Q: What does r2SCAN give for triclinic MgIn2(BO3)2 [P-1]?
A: The C45 is -7.1 GPa, the C46 is -11.0 GPa and the C56 is 6.3 GPa.

Task: estimate the r2SCAN result for cubic CaRhCu4 [F-43m].
Answer: average Bader volume of Ca 11.5 Å3, average Bader volume of Rh 20.2 Å3 and average Bader volume of Cu 13.2 Å3

Q: What does r2SCAN give for hexagonal Gd5Sn3 [P63/mcm]?
A: The logarithmic derivative of the magnetic moment with respect to volume is 0.03 and the B is 59.2 GPa.

Task: estimate the r2SCAN result for Ti5Pd4P4 [I4/m].
Answer: mean atoms-in-molecules (AIM) charge on Ti 1.33 e, mean atoms-in-molecules (AIM) charge on Pd -0.41 e and mean atoms-in-molecules (AIM) charge on P -1.26 e

Q: What does r2SCAN give for cubic Hf3Au [Pm-3n]?
A: The G is 66.5 GPa, the Young's modulus is 172 GPa, the ν is 0.29, the mass density is 15.1 g/cm^3, the B is 136 GPa and the universal anisotropy is 0.39.

Q: What does r2SCAN give for tetragonal CaScZrPt2 [I-4m2]?
A: The atomic volume is 22.8 Å^3/atom.

Task: estimate the r2SCAN result for cubic Fr2RbAgF6 [Fm-3m].
Answer: E_hull 0.0 meV atom⁻¹, mass density 5.88 g/cm^3 and formation energy E_f calculated with spin–orbit coupling (SOC) -2.323 eV atom⁻¹

Task: estimate the r2SCAN result for TiRh5As [P4/mmm].
Answer: bare intraband plasma frequency ħω_p 4.77 eV, unscreened plasma energy (minimum over polarisation directions) 4.49 eV, energy of the lowest plasmon mode 22.73 eV, solar absorptance of an opaque sample 38 %, visible transmittance T_vis at a film thickness of 10 nm 12 % and bandwidth of hyperbolic dispersion 0.00 eV

Q: What does r2SCAN give for orthorhombic HfZr2CoRh2Al3 [Amm2]?
A: The V_zz at the Rh nucleus is 15.9 ×10²¹ V/m² and the quadrupole asymmetry parameter for rhodium is 0.05.

Q: What does r2SCAN+rVV10 give for orthorhombic Ba5Al2As6 [Pbam]?
A: The mean atoms-in-molecules (AIM) charge on Ba is 1.31 e, the mean atoms-in-molecules (AIM) charge on Al is 1.73 e and the mean atoms-in-molecules (AIM) charge on As is -1.67 e.

Q: What does r2SCAN+rVV10 give for monoclinic MnInSn2S5 [P21]?
A: The maximum integrated spin magnetization within an atomic sphere is 3.51 μB and the relative energy of the lowest-lying non-altermagnetic spin structure (lowest altermagnet taken as zero) is -159 meV per magnetic atom.

Q: What does r2SCAN shifted to the HSE06 gap give for Ca3Si3O8(OH)2 [P-1]?
A: The principal refractive index at 589 nm (12° from b) is 1.63, the refractive index n for 589 nm light polarised at 53° to the c axis is 1.65 and the refractive index at 589 nm in a direction 37° from the a axis is 1.65.